| Compound | Space group | System | observed | Method | Remark | Result |
|---|---|---|---|---|---|---|
| YSc2AlN4 (yttrium scandium aluminum nitride) | P2/m | neutral Sc vacancy defect (VSc) (site 2 of 2), 32-atom cell, from the pure elements | - | PBE | doubtful: it includes the strain energy of another functional's geometry | ΔE_f 7.49 eV |
| SnCSi6 | Pm | - | - | GFN1-xTB (tight binding) | - | transverse elastic wave velocity in the polycrystal 3.702 km s⁻¹; elastic Debye temperature θ_D 454.2 K |
| alpha-tungstic oxide | P4/nmm | neutral O vacancy defect (VO) (next to 1 W), 32-atom cell | - | LDA | doubtful | net magnetic moment of the simulation cell (spin only) 0.477 μ_B; maximum local spin moment 0.114 μ_B |
| PbB2GeO6 | R-3 | Zn substituting for B, 1 in 8 | - | PBEsol | - | net magnetic moment of the simulation cell (spin only) 1 μ_B; maximum local spin moment 0.095 μ_B |
| intermetallic Ag2PdSn(100) surface | Pmmn | 9.2 Å film | - | PBE | doubtful: it includes the strain energy of another functional's geometry | surface energy σ 0.57 J/m2 |
| TiCd | P4/nmm | (100) surface, 7.2 Å film | - | r²SCAN | - | E_vac − E_F 3.67 eV |
| ordered In0.875Ga0.125Se | Pm | - | - | PBE+D3(BJ) | - | formation energy from the elements -0.48 eV per atom |
| NaSi2N3 | Cmc21 | - | - | r2SCAN+D3(BJ) | - | formation energy from the elements -1.33 eV per atom |
| CdO | F-43m | - | CdO (monteponite, Fm-3m): formation enthalpy = -61.7 kcal/mol (298 K) | SevenNet-0 (machine-learned potential) | - | formation energy from the elements -1.03 eV per atom |
| BAl2As2Sb(100) surface | Imm2 | 5.8 Å film | - | PBEsol | - | ionization potential (IP) 5.14 eV |
| ZnCd3Te4 | P-43m | - | - | PET-MAD-S 1.6 (machine-learned potential) | - | atomic volume 33.4 Å^3/atom |
| Cs2HfF6 | P-3 | neutral Cs vacancy, 27-atom cell | - | r²SCAN | - | net magnetic moment of the simulation cell (spin only) 1 μ_B; maximum local spin moment 0.101 μ_B |